DFT results

Formula  Space group  System  Method  Remark  Result
Zn2SeS  R3m  S and Se on each other's sites, charge: 0  r2SCAN  -  formation energy of a pair of neighbouring anti-site defects -0.08 eV
baddeleyite-type HfO2  -  tungsten-on-hafnium substitution adjacent to an oxygen interstitial  r2SCAN  W_Hf–O_i(-2) is lower with its parts further apart  binding energy (> 0 is attractive) for W(Hf)⁰ + O(i)²⁻ → (W(Hf)–O(i))²⁻ -0.19 eV
Sc2(SeO3)3  P6_3/m, hexagonal  oxygen interstitial, growth conditions giving the lowest defect formation energy  r2SCAN with HSE06 band edges  -  E_f(q = +2, EF = E_VBM) 0.27 eV; E_f(q = 0, EF = E_VBM) 1.01 eV; E_f(q = -2, EF = E_VBM) 8.55 eV
PbUO4  Pbcm  interstitial Pb, in the growth that favours it most  r2SCAN with HSE06 band edges  further charges may be stable  formation energy with the Fermi level at midgap 2.84 eV
InAl3N4  Cm, monoclinic  nitrogen antisite on the aluminum site, Wyckoff site 2a, x = 0.5, y = 0, z = 0.5  r2SCAN with HSE06 band edges  further charges may be stable  emission bandwidth at 300 K for electron capture by a center of charge +1 0.54 eV
perovskite MnVO3  Pnma, orthorhombic  -  r2SCAN  -  Js 1.43 T; DOS spin polarization at EF 100 %
Co0.492Al0.508  Fm-3m  random alloy  r2SCAN  The cell didn't keep the structure that is given, since it was strained by 26%, so its values are those of a distorted form  V/N 12.4 Å3/atom
MgSe(10-14) slab  R3m, rhombohedral  top layer Mg, then Se, from the bulk band edges  HSE06  -  ionization potential 7.11 eV